Simulation summary

- monoclinic Ga<sub>4</sub>MgO<sub>8</sub>Zn [C2/m], silicon dopant on a gallium site (4-fold site), 1 out of 8: BEEF-vdW (remark: doubtful: it includes the strain energy of another functional's geometry) substitutional energy -0.47 eV
- orthorhombic IrPd<sub>3</sub>Sc<sub>2</sub>Si<sub>4</sub> [C222], nickel dopant on a palladium site (4-fold site), 1 out of 9: PET-OMat-S (machine-learned potential) substitutional energy 0.00 eV
- tetragonal GaPd<sub>5</sub>Y [P4/mmm], tin dopant on a gallium site, 1 out of 4: r2SCAN meta-GGA substitutional energy 0.16 eV
- monoclinic CsF<sub>6</sub>HPt [C2], iron dopant on a platinum site, 1 out of 4: BLYP (remark: doubtful: it includes the strain energy of another functional's geometry) substitutional energy -3.39 eV
- wolframite InO<sub>4</sub>Ta, yttrium dopant on a tantalum site, 1 out of 4: HSE06 hybrid DFT (remark: doubtful: two programs disagree under PBEsol) substitutional energy 4.71 eV
- orthorhombic NbPdSi [Pnma], platinum dopant on a palladium site, 1 out of 8: PET-OMat-S (machine-learned potential) substitutional energy -0.38 eV
- pyrochlore-type In<sub>2</sub>O<sub>7</sub>Si<sub>2</sub>, gallium dopant on a silicon site, 1 out of 8: HSE06 hybrid DFT substitutional energy 5.31 eV
- orthorhombic BaCu<sub>2</sub>Se<sub>4</sub>Sn [Ama2], vanadium dopant on a tin site, 1 out of 4: r2SCAN meta-GGA substitutional energy -0.71 eV
- trigonal In<sub>3</sub>Pt<sub>2</sub> [P-3m1], iridium dopant on a platinum site, 1 out of 12: HSE06 hybrid DFT (remark: doubtful: it includes the strain energy of another functional's geometry) substitutional energy 0.82 eV
- rhombohedral CTaTi [R3m], zirconium dopant on a tantalum site (site 1 of 2), 1 out of 8: DFT (PBEsol) substitutional energy -0.01 eV
- Cr3Si-type AlNb<sub>3</sub>, iridium dopant on an aluminum site, 1 out of 8: HSE06 hybrid DFT substitutional energy -1.55 eV
- A15 SnV<sub>3</sub> [Pm-3n], indium dopant on a vanadium site, 1 out of 24: r2SCAN+SOC substitutional energy 0.87 eV
- SrTaNO2 [I4cm], La substituting for Sr, 1 in 8: r2SCAN meta-GGA substitutional energy -0.35 eV
- monoclinic CdHg<sub>7</sub>Te<sub>8</sub> [Cm], antimony dopant on a tellurium site (site 3 of 8), 1 out of 24: r2SCAN meta-GGA substitutional energy 0.94 eV
- D019 Fe<sub>3</sub>Ge, lithium dopant on a germanium site, 1 out of 6: MACE-MPA-0 (machine-learned potential) substitutional energy 0.99 eV
- β-ZrSi [Cmcm], Ti substituting for Zr, 1 in 12: optB88-vdW (remark: doubtful: it includes the strain energy of another functional's geometry) substitutional energy 0.60 eV
- trigonal MoP [P3m1], potassium dopant on a molybdenum site, 1 out of 18: DFT-LDA (remark: doubtful: it includes the strain energy of another functional's geometry) substitutional energy 5.14 eV
- orthorhombic Al<sub>6</sub>CoCu<sub>2</sub>Ni<sub>3</sub> [Amm2], gallium dopant on an aluminum site (next to 6 Al, 2 Cu and 6 Ni), 1 out of 12: r2SCAN+rVV10+SOC (remark: doubtful: it includes the strain energy of another functional's geometry) substitutional energy 0.55 eV
- orthorhombic AlGaNiRu [Pmmm], silicon dopant on an aluminum site, 1 out of 8: optB88-vdW (remark: doubtful: it includes the strain energy of another functional's geometry) substitutional energy 0.97 eV
- V2Mo2Ge3Si5 [Amm2], W substituting for V (next to 3 Ge and 7 Si), 1 in 6: r2SCAN meta-GGA substitutional energy 0.29 eV
- triclinic BaO<sub>7</sub>P<sub>2</sub>Zn [P-1], strontium dopant on a barium site, 1 out of 4: r2SCAN meta-GGA substitutional energy 0.24 eV
- D022 TaPd3 [I4/mmm], Lu substituting for Pd (site 1 of 2), 1 in 27: r2SCAN meta-GGA substitutional energy 1.19 eV
- hexagonal Mg<sub>5</sub>Sr [P6/mmm], barium dopant on a strontium site, 1 out of 12: DFT (PBEsol) substitutional energy -0.11 eV
- tetragonal C<sub>2</sub>N<sub>2</sub>Ti<sub>3</sub>V [P4/mmm], niobium dopant on a vanadium site, 1 out of 4: DFT (PBEsol) substitutional energy -0.24 eV